PBEsol predicts that CdHgSe₂ (R3̄m, rhombohedral) has a DOS within ~0.4 eV of EF of 0.393 states/eV per atom.
PBEsol+D3(BJ) gives Cs₂SnGeCl₂Br₄ (Cm, monoclinic) (superlattice with a 1 + 1 repeat) a calculated energy band gap of 0.3 eV.
HSE06 predicts that Cs₂LuScTe₄ (R3̄m, rhombohedral) (superlattice with a 1 + 1 repeat) has a calculated energy band gap of 1.8 eV.
r²SCAN predicts that TaNbN2 (Pbcm) (2 + 2 superlattice) has an avg. distance from Ta to its 6 NNs of 2.198 Å.
MACE-MPA-0+D3(BJ) (machine-learned potential) gives CsGdSe2 (R-3m) a compression modulus of 36 GPa.
LDA gives Zr₂PtCo₃Si₂Ge₂ (Pm, monoclinic) (superlattice with a 2 + 2 repeat) (remark: doubtful: it includes the strain energy of another functional's geometry) an E_f of -0.8 eV atom⁻¹.
TASK gives NaCaSb (F4̄3m, cubic) an effective mass of electrons of 0.58 m₀.
r²SCAN predicts that Ba₂PtCuBiSb (P6̄m2, hexagonal) (superlattice with a 1 + 1 repeat) has an E_f of -0.9 eV atom⁻¹.